Calculated properties

crystal	case	method	remark	M_frag (atomic spheres) at 10.3 fs [Bohr magnetons]	M_frag (atomic spheres) at 19.3 fs [Bohr magnetons]	M_frag (atomic spheres) at 29.8 fs [Bohr magnetons]	M_frag (atomic spheres) at 41.8 fs [Bohr magnetons]	M_frag (atomic spheres) at 58.3 fs [Bohr magnetons]	M_frag (atomic spheres) at 104.82 fs [Bohr magnetons]
reconstructed a-InGaZnO4 surface with OH, further modified with 3.4 HF per nm²	recoil ejection of Zn from the surface, kick along the outward normal to the Zn atom, which has 3 Zn-O and 1 Zn-F bonds to the surface and lies 1.29 Å below the highest atom, 1.16 nm² cell at 0 K, one trajectory after a recoil of 10.38 eV, the departing fragment being the kicked atoms with any ligands that hung on them, less any that have broken away	r2SCAN molecular dynamics	may be off, as the trajectory didn't conserve energy well; a learned potential made the glass	0.00	0.00	0.00	0.00	0.00	0.00